| Formula | Symmetry | System | Theory | Remark | Result |
|---|---|---|---|---|---|
| the aqueous cleavage of the Ge-H bond of Ge(GeH3)(SiH3)2-H (a cluster model of SiGe) by HF2⁻ | - | 3 further explicit waters, etchant at 1 mol/L, direct path with no adduct | PBE0-D3(BJ)/SMD//B3LYP-D4 | this method missed its lab check; ωB97M-V's barriers for Ge and SiGe are far above those from measured etch rates | Gibbs energy barrier at 25 °C (largest rise from the reactants or any minimum reached first) 139.0 kJ/mol; log10 of the Eyring rate per bond in s⁻¹ (25 °C, 1 mol/L of etchant) -11.6 |
| fluorinated α-Al2O3 (0001) surface with an F coverage of 15.3 nm⁻² | - | ligand transfer F* + SiCl4 → Cl* + SiFCl3, which hands Cl to a top Al atom (originally bonded to 3 O and 3 F; already with 2 Cl in place of as many F), surface unit cell of 1.37 nm² | RPBE//r2SCAN+rVV10 | not checked against measurements; a surface atom is also pulled from its site | reaction energy (from the separated reactants to the adsorbed products, before desorption) 1.32 eV |
| α-cristobalite SiO2(101) surface with 4.9 single silanol groups/nm² | - | reaction Ge-O-H* + SiH(NMe2)3 → Ge-O-SiH(NMe2)2* + HNMe2 (next cycle's ligand exchange; following O-H* + GeCl4 → O-GeCl3* + HCl and then O-GeCl3* + H2O → O-GeCl2(OH)* + HCl and then O-GeCl2(OH)* + H2O → O-GeCl(OH)2* + HCl and then O-GeCl(OH)2* + H2O → O-Ge(OH)3* + HCl; the grafted Ge is bonded to one O of the surface), 1.63 nm² surface cell | r2SCAN+rVV10 | - | highest occupied level of the slab (before the step, relative to vacuum) -8.07 eV; lowest unoccupied level of the slab (before the step, relative to vacuum) -1.61 eV; highest occupied level of the slab (after the step, with any gaseous product gone, relative to vacuum) -5.53 eV; lowest unoccupied level of the slab (after the step, with any gaseous product gone, relative to vacuum) -1.35 eV |
| tetragonal SrTiO3 | I4/mcm, no. 140 | Ir(Ti), charge +1, spin 1, about C1 symmetry, nucleus: Ti with 6 O at 1.86 to 2.11 Å, 3.99 Å from the atom with the most spin, mean of 2 alike | HSE06 hybrid DFT | hardly checked against measurements for such a metal; some of the distortion may be the host's own | isotropic ⁴⁷Ti hyperfine coupling a 0.57 MHz; axial ⁴⁷Ti hyperfine coupling b (A∥ = a + 2b) -0.03 MHz |
| clean Ru(0001) | - | band of the skeletal bend at CH bonded to two C and two Ru (mixed with the skeletal bend at CH bonded to two C and Ru; Ru-C stretch of CH bonded to two C and Ru; one mode per cell) at the reacting site after the step RuCp2 → Ru(C5H5)* + C5H5*, 1.0 nm² supercell | DFT (PBEsol) | not checked against measurements; the product may have lower forms | infrared intensity (per cell, field normal to the surface) 0.1 km/mol |
| monoclinic ZrO2 | P21/c | Sr on Zr's site, charge -1, spin 1/2, about C1 symmetry, nucleus: Zr with 7 O at 1.98 to 2.34 Å, 2.11 Å from the atom with the most spin | DD-PBE0 on HSE06 geometries | this charge is never the stable one; the isotropic part is numerically unsure by about 3 MHz; the isotropic part lacks core polarization | isotropic ⁹¹Zr hyperfine coupling a 13.1 MHz |
| trigonal V2N | P-31m, no. 162 | Au incorporated on the N sublattice, lowest-energy inequivalent site | optB86b-vdW on r2SCAN geometries | not checked against measurements | solution energy (against bulk Au and N2) 8.02 eV |
| Pt(CH3)2(CO) + H2O → PtH(CH3)2(OH)(CO) (gas phase, oxidative addition) | - | - | r2SCAN-D4//ωB97X-D3(BJ) | the same calculation in ωB97M-V missed its lab check on transition metals' reaction enthalpies; a species has a lower, rearranged form | reaction enthalpy at 298 K 31.9 kJ/mol |
| ZrSiO4 | I41/amd | P on Si's site, net spin 1 μB at charge -2 and 0 μB at charge -3, in a metastable form at charge -2 | HISS + one-dimensional multiphonon theory with HSE06 coupling | it has rearranged away from the named sites; one charge is never the lowest (negative U); the repulsion is overstated; such values missed their lab check badly, and real capture can be far faster | direct multiphonon capture cross-section at 300 K (electron capture at charge -2) 4.8e-22 cm² |
| adsorbed HI on tetragonal WSi2(112) (Si termination, 6.4 I/nm² preadsorbed) | - | 1.24 nm² surface supercell | rev-vdW-DF2 | this method missed its lab check on clean surfaces; the surface itself rearranges | adsorption energy (negative if bound) -0.28 eV |
| gas-phase dissociative ionization e⁻ + AlH2(SMe) → AlH2 + SMe⁺ (rearranged) + 2 e⁻ | - | - | ωB97M-V//ωB97X-D3(BJ) | not checked against measurements | thermochemical threshold energy at 0 K 11.80 eV |
| (2×1)-reconstructed Ge(100) carrying one F on every dimer atom | - | etch step (*Ge)GeF3 + Br(g) → *Ge• + GeBrF3(g) (Br• breaking the last Ge-Ge back bond; once the site has reacted with 2 F2), surface unit cell of 1.28 nm² | r2SCAN+rVV10 | this method missed its lab check on barriers; a barrierless path may exist; any barrier to the etchant's arrival is left out; its electronic state is in doubt; semilocal DFT tends to lower or remove radicals' barriers; the saddle covers only a later part of the step; without the halogen atom's spin-orbit coupling | transition-state energy (relative to the separated reactants) -1.29 eV |